DFT results

According to HSE06 hybrid DFT, neutral Au on the Ni site (Au_Ni) in AuNi₄Sc (space group F4̄3m) (24-site supercell) has a density of states within about 0.4 eV of the Fermi energy of 0.464 states/eV per atom. According to HSE06 hybrid DFT, InY₃N₂ (space group P6₃/mmc) has a density of states within about 0.4 eV of the Fermi energy of 0.282 states/eV per atom. According to HSE06 hybrid DFT, In substituting for Ge (next to 3 Ge and 1 Sn) in Sn3Ge2 (space group Cm) (1 in 12) has a density of states within about 0.4 eV of the Fermi energy of 0.135 states/eV per atom. According to AM05, neutral Ru on the Ti site (Ru_Ti) in SnIrRuTi (space group I4̄m2) (32-site supercell) has a density of states within about 0.4 eV of the Fermi energy of 0.442 states/eV per atom. According to optB88-vdW, an In-for-Si substitution (In_Si) (site 1 of 2) in WHfSi₂C₄ (space group P3m1) (on 1 of 8 sublattice sites) has a density of states within about 0.4 eV of the Fermi energy of 0.350 states/eV per atom. At the rVV10 level, a neutral S-site vacancy (V_S) (site 1 of 3) in ordered SnS₀.₇₅SeTe₀.₂₅ (space group Pm) (24-site supercell) shows a density of states within about 0.4 eV of the Fermi energy of 0.271 states/eV per atom. According to DFT (PBEsol), ScPt5Sb (space group P4/mmm) (remark: doubtful: the average over energy may be far from the value at the Fermi level itself, and can even change the other way) has a density of states within about 0.4 eV of the Fermi energy of 0.251 states/eV per atom. According to r²SCAN+rVV10, a vanadium-for-Al substitution in tau-manganese aluminum (space group P4/mmm) (on 1 of 16 sublattice sites) (remark: doubtful) has a density of states within about 0.4 eV of the Fermi energy of 0.522 states/eV per atom, a spin polarisation of the electronic states near the Fermi level of -38.64 %, a net spin magnetic moment per cell of 40.63 μ_B and a largest local magnetic moment (spin contribution) of 2.859 μ_B. According to DFT (PBEsol), Mn₄VHf (space group F4̄3m) has a density of states within about 0.4 eV of the Fermi energy of 1.431 states/eV per atom, a spin polarisation of the electronic states near the Fermi level of 7.60 % and a largest local magnetic moment (spin contribution) of 0.561 μ_B. At the DFT (PBEsol) level, a Zr-for-Ti substitution (Zr_Ti) (12-fold site) in Ti₂As (space group P31m) (on 1 of 18 sublattice sites) shows a density of states within about 0.4 eV of the Fermi energy of 0.932 states/eV per atom. According to HSE06 hybrid DFT, a neutral O-site vacancy (V_O) (next to 2 Zr) in TaZr₂Ba₃O₉ (space group P3̄m1) (30-site supercell) has a density of states within about 0.4 eV of the Fermi energy of 0.213 states/eV per atom. According to r2SCAN meta-GGA, neutral Zr on the Sc site (Zr_Sc) in ZrHf₂Sc₂ (space group R3̄m) (35-site supercell) has a density of states within about 0.4 eV of the Fermi energy of 1.392 states/eV per atom.